Simulation summary

The phosphorus recoil atom in InP (indium monophosphide) (space group F-43m) (4-fold coordinated by In, 144 atoms in the cell, 0 K, knock-on direction ≈3° from [-1-1-1] and 3° from an outward bond vector, In atom 2.5 Å ahead and 0.1 Å off that line, one run with recoil energy 17.2 eV) was studied in r²SCAN (remark: not checked against measurements; may be off, as a trajectory didn't conserve energy well), where its trajectory maximum of E_pot − E_pot(perfect crystal) equals 14.71 eV.
Within RPBE on r2SCAN geometries, the nitrogen recoil atom in GaN (gallium mononitride) (space group P63mc) (wurtzite, PKA bonded to 4 Ga, 192-atom supercell at 0 K, recoil direction [-0.37 1 -0.63 0.32], 20° from the direction to a bonded neighbor, impact parameter 0.7 Å with the Ga atom 1.8 Å ahead, single trajectory at a PKA energy of 29.7 eV) (remark: not checked against measurements; may depend on the k-points and the cell's size) is found to have a trajectory maximum of E_pot − E_pot(perfect crystal) of 22.13 eV.
Within r2SCAN molecular dynamics, the arsenic recoil atom in ordered In0.5Ga0.5As (zinc blende with CuAu ordering, recoil atom bonded to 2 Ga and 2 In, 144-atom cell, T = 0 K, recoil about 3° off [1-11], 5° away from the closest nearest-neighbour bond direction, passing 0.2 Å from the Ga atom 2.5 Å ahead, one MD trajectory, recoil energy 9.95 eV) is found to have a potential energy relative to the perfect crystal at 7.46 fs of 0.97 eV, a potential energy relative to the perfect crystal at 9.8 fs of 1.80 eV, a potential energy relative to the perfect crystal at 12.27 fs of 2.96 eV, a potential energy relative to the perfect crystal at 18.07 fs of 5.69 eV, a potential energy relative to the perfect crystal at 28.89 fs of 3.65 eV and a potential energy relative to the perfect crystal at 39.48 fs of 2.56 eV.
Within HSE06 on r2SCAN geometries, a recoiling S atom in MoS2 (2H polytype, bonded to 3 Mo, 150-atom cell at 0 K, at r2SCAN+rVV10's lattice, kicked about 3° off [0001], 47° from pointing at a bonded neighbour, on a line that passes 0.2 Å from the S atom 3.1 Å ahead, one trajectory after a recoil of 32.6 eV) (remark: not checked against measurements) is found to have a trajectory maximum of E_pot − E_pot(perfect crystal) of 24.80 eV.
The gallium recoil atom in GaSb (gallium(III) antimonide) (space group F-43m) (4-fold coordinated by Sb, 144 atoms in the cell, 0 K, knock-on direction ≈3° from [111] and 3° from an outward bond vector, Sb atom 2.6 Å ahead and 0.1 Å off that line, one run with recoil energy 14.3 eV) was studied in r2SCAN molecular dynamics (remark: the pseudopotentials are a few % off in the closest collision), where its potential energy relative to the perfect crystal at 655.37 fs equals 7.74 eV and its potential energy relative to the perfect crystal at 977.87 fs equals 7.75 eV.